DFT results

ZnBe₂Se₃ [Imm2] was studied in r2SCAN, where its electronic permittivity by r2SCAN equals 5.86. LuCuO₂ [R3̄m] was studied in r2SCAN, where its electronic permittivity by r2SCAN equals 4.80. Within r2SCAN, Ag2HgSiSe3S [Cm] is found to have an electronic permittivity by r2SCAN of 8.11. Within r2SCAN, Li3Mg2ZnAs3 [I-4m2] is found to have an electronic permittivity by r2SCAN of 8.47. Within r2SCAN, As2SeS2 [Pnma] is found to have an electronic permittivity by r2SCAN of 6.57. Within r2SCAN, BeCdSi₂P₄ [I4̄] is found to have an electronic permittivity by r2SCAN of 9.38. Within r2SCAN, CaCo₂O₄ [Pnma] is found to have an electronic permittivity by r2SCAN of 7.49. MgAuInS₃ [R3m] was studied in r2SCAN, where its electronic permittivity by r2SCAN equals 5.51. Within r2SCAN, K₃NaTa₄O₁₂ [Im3̄m] is found to have an electronic permittivity by r2SCAN of 4.85. Li₂Mg₁₂ScAlO₁₆ [R3̄m] was studied in r2SCAN, where its electronic permittivity by r2SCAN equals 3.09. TlNbO₂F₂ [Amm2] was studied in r2SCAN, where its electronic permittivity by r2SCAN equals 3.89. K₆MgBr₈ [Fm3̄m] was studied in r2SCAN, where its electronic permittivity by r2SCAN equals 2.41. Within r2SCAN, Cs₃Al₃OSe₄S [P1̄] is found to have an electronic permittivity by r2SCAN of 3.32. MgBe2N2 [P-3m1] was studied in r2SCAN, where its electronic permittivity by r2SCAN equals 4.37. Within r2SCAN, K2ZnSnSe4 [I-42m] is found to have an electronic permittivity by r2SCAN of 5.27. As measured, WO3 (P21/c) has an electronic permittivity of 5 (300 K). WO₃ (tungstic oxide) [P2/c] was studied in r2SCAN, where its electronic permittivity by r2SCAN equals 5.23. Within r2SCAN, RbTaO₃ (rubidium tantalate) [R3m] is found to have an electronic permittivity by r2SCAN of 4.79. Within r2SCAN, ZnBe₃Se₄ [P3m1] is found to have an electronic permittivity by r2SCAN of 5.75. NaCuAl₂Te₄ [C2/m] was studied in r2SCAN, where its electronic permittivity by r2SCAN equals 6.00. Nb₃PoBr₃Cl₄ [P3m1] was studied in r2SCAN, where its electronic permittivity by r2SCAN equals 6.04. αII-oxovanadium(V) phosphate was studied in r2SCAN, where its electronic permittivity by r2SCAN equals 4.43. CaMg₂Sb₂ [Fdd2] was studied in r2SCAN, where its electronic permittivity by r2SCAN equals 9.00. Cd₃Ga₂As₂Se₂S [Cm] was studied in r2SCAN, where its electronic permittivity by r2SCAN equals 8.24. Cu₂BeO₂ [I4₁/acd] was studied in r2SCAN, where its electronic permittivity by r2SCAN equals 4.74.